Within HSE, a (110) slab of SrCaAg [C2/m, #12] (8.1 Å film) is found to have an electronic DOS in a window of about ±0.2 eV centered on the Fermi energy of 0.616 states/eV per atom.
Within DFT-LDA, Ti4InSnC2 [P-6m2, #187] is found to have an electronic DOS in a window of about ±0.2 eV centered on the Fermi energy of 0.387 states/eV per atom.
Within DFT-LDA, a (110) slab of ordered InP0.5Sb0.5 [Amm2, #38] (6.4 Å film) is found to have an electronic DOS in a window of about ±0.2 eV centered on the Fermi energy of 0.406 states/eV per atom.
The (110) surface of IrRhAl2 [Fm-3m] (6.3 Å film) was studied in sX-LDA (remark: doubtful), where its electronic DOS in a window of about ±0.2 eV centered on the Fermi energy equals 0.311 states/eV per atom.